Calculated properties

Within r²SCAN+rVV10, P6/mmm ScB2(0001) on P63mc GaN(10-10), fit 2 is found to have a shortest distance across of 2.28 Å and an interface dipole of 0.0639 eV. Within r²SCAN+rVV10 with HSE06 band edges, P42/mnm SnO2(100) on P63mc AlN(10-10) is found to have a valence offset (film less substrate) of -0.583 eV and a conduction offset (film less substrate) of -3.37 eV. Within r²SCAN+rVV10, the rhombohedral Al2O3(01-12)/ScAlN2(110) [wurtzite (10-10)] interface, lattice match 3 is found to have a work of separation of 1.61 J/m², a shortest distance across of 1.88 Å and an interface dipole of 1.07 eV. a Gd2O3(110)/AlP(110) junction was studied in r²SCAN+rVV10 with HSE06 band edges (remark: 4f levels left out), where its valence offset (film less substrate) equals -2.59 eV and its conduction offset (film less substrate) equals 0.534 eV. Within r²SCAN+rVV10 with HSE06 band edges, a tetragonal BaTiO3(100)/LaSF(001) junction is found to have a valence offset (film less substrate) of -0.372 eV and a conduction offset (film less substrate) of 0.559 eV. Within a dielectric-dependent hybrid + spin-orbit coupling, a β-Ga2O3/β-(Al0.375Ga0.625)2O3 heterostructure, pseudomorphic on β-AlGaO3(010) (remark: this method failed a lab check: barrier for holes) is found to have a hole barrier from the first layer into the second of -0.00984 eV. Within r²SCAN+rVV10, the V(110)/GaSb(110) interface (remark: this method failed a lab check: work of separation) is found to have a work of separation of 2.72 J/m². Within r²SCAN+rVV10, a GaGeTe/SbI3 heterobilayer is found to have a binding energy of 10.7 meV/Å², a spacing of 3.84 Å and an interface dipole of -0.0104 eV. ML antimonene on an Ag(100) electrode was studied in r²SCAN+rVV10 with HSE06 band edges (remark: this method failed a lab check: a barrier's change between two contacts, against spectra), where its electron barrier equals 0.647 eV and its hole barrier equals 0.823 eV. the hexagonal CdS(10-10)/MnTe(10-10) interface was studied in r²SCAN+rVV10, where its work of separation equals 0.704 J/m², its shortest distance across equals 2.50 Å and its interface dipole equals -0.287 eV. a cubic ZnS(110)/triclinic HfZrO4(001) [baddeleyite (001)] junction, lattice match 2 was studied in r²SCAN+rVV10 with HSE06 band edges, where its valence offset (film less substrate) equals 1.80 eV and its conduction offset (film less substrate) equals -0.161 eV. CaSnO3/PbSn0.75Ti0.25O3 on GdScO3(001) was studied in a dielectric-dependent hybrid + spin-orbit coupling, where its hole barrier from the first layer into the second equals -1.38 eV, its calculated first layer's gap equals 4.95 eV and its calculated second layer's gap equals 3.34 eV. the hexagonal BN(0001)/Si(110) interface, lattice match 3 was studied in r²SCAN+rVV10, where its work of separation equals 0.257 J/m², its shortest distance across equals 3.36 Å and its interface dipole equals -0.458 eV. Fm-3m LiF(100) on P4/nmm NdOCl(001) was studied in r²SCAN+rVV10, where its work of separation equals 0.192 J/m², its shortest distance across equals 3.19 Å and its interface dipole equals -0.249 eV. Within r²SCAN+rVV10 with HSE06 band edges, Fm-3m MgO(100) on Fd-3m ZnRh2O4(100) is found to have a valence offset (film less substrate) of -0.310 eV and a conduction offset (film less substrate) of 3.45 eV. the Cu(100)/ZrN(100) interface was studied in r²SCAN+rVV10, where its work of separation equals 2.18 J/m², its shortest distance across equals 2.14 Å and its contact potential equals 2.51 eV. the MgF2(101)/Sr3P2O8(0001) interface was studied in r²SCAN+rVV10, where its work of separation equals 0.579 J/m², its shortest distance across equals 2.55 Å and its interface dipole equals 0.543 eV. Within r²SCAN+rVV10, the Ti(0001)/ZnO(11-20) interface (remark: this method failed a lab check: work of separation) is found to have a work of separation of 4.54 J/m². the In2AsP(001)–Ba interface was studied in DFT (r2SCAN), where its interface energy equals -3.07 J/m². Measurements on ZrAl3 (tetragonal, I4/mmm) find a density of 4.1 g/cm³. Within DFT (r2SCAN), ZrAl3 (space group P63/mmc) is found to have a density of 4.16 g/cm³, an energy above competing phases of 91 meV/atom, a cohesive energy of 4.55 eV/atom and a states at Fermi level of 0.31 per eV per atom. the InAs(001)–RhGe interface was studied in DFT (r2SCAN), where its interface energy equals 0.910 J/m². cubic InLu3O (space group Pm-3m) was studied in DFT (r2SCAN), where its formation energy equals -1.45 eV per atom. the La2BiO2(103)/Rb2O(111) interface was studied in r²SCAN+rVV10 with HSE06 band edges (remark: this method failed a lab check: a barrier's change between two metals on one substrate), where its electron barrier equals 2.02 eV and its hole barrier equals 0.728 eV. Within DFT (LDA), the (150) face of orthorhombic Be2Ni2RuTm (space group Cmmm) (NSP calculation) is found to have a surface energy of 2.56 J/m².